Simulation summary

At the r2SCAN+D3(BJ) level, TiSSe (space group P-3m1) shows a density of 4.293 g/cm3, a mean nearest-neighbour distance of 2.456 Å, a unit-cell edge length a of 3.465 Å, a c lattice constant of 11.83 Å and an average of the 6 shortest interatomic distances from the Ti site of 2.481 Å.
According to HSE06, ordered NaAgBr1.5I0.5 (space group P4/mmm) has a density of 4.793 g/cm3, a mean nearest-neighbour distance of 2.933 Å, a unit-cell edge length a of 6.092 Å, a c lattice constant of 5.866 Å, a mean nearest-neighbour (NN) distance of sodium for a coordination number of 6 of 3.008 Å and a mean nearest-neighbour (NN) distance of silver for a coordination number of 6 of 3.008 Å.
Experimentally, AlAu (monoclinic B31, P21/m) has a density of 10.7 g/cm³. At the r2SCAN level, AlAu (space group P-3m1) (2 + 2 superlattice) shows a density of 11.01 g/cm3, a mean nearest-neighbour distance of 2.626 Å, a unit-cell edge length a of 3.029 Å, a c lattice constant of 8.503 Å, a mean nearest-neighbour (NN) distance of aluminum for a coordination number of 12 of 2.866 Å and a mean nearest-neighbour (NN) distance of gold for a coordination number of 12 of 2.918 Å.
According to rVV10, SnGeIn2S5 (space group R3m) has a density of 4.517 g/cm3, a mean nearest-neighbour distance of 2.621 Å, a unit-cell edge length a of 3.884 Å, a c lattice constant of 49.07 Å and an average of the 6 shortest interatomic distances from the In site of 2.728 Å.
According to r2SCAN, HfNH (space group F-43m) has a density of 10.66 g/cm3, a mean nearest-neighbour distance of 2.139 Å, a unit-cell edge length a of 4.940 Å and an average of the 8 shortest interatomic distances from the Hf site of 2.139 Å.
At the r2SCAN level, Ga2Al2PSb3 (space group Pmm2) shows a density of 4.577 g/cm3, a mean nearest-neighbour distance of 2.519 Å, a unit-cell edge length a of 4.233 Å, a b of 8.473 Å, a c lattice constant of 5.965 Å and an average of the 4 shortest interatomic distances from the Sb site of 2.647 Å.
According to r2SCAN, Ag7Pt (space group Fm-3m) has a density of 11.67 g/cm3, a mean nearest-neighbour distance of 2.880 Å, a unit-cell edge length a of 8.147 Å and an average of the 12 shortest interatomic distances from the Ag site of 2.880 Å.
According to r2SCAN, Fr2LuAgBr6 (space group Fm-3m) (+1.5% uniaxial strain along [110]) has a density of 5.652 g/cm3, a mean nearest-neighbour distance of 2.994 Å, a shortest Ag–neighbor distance in the first coordination shell of 2.844 Å, a maximum first-shell bond length around silver of 2.893 Å and a mean lateral strain ε_lat of -0.479 %.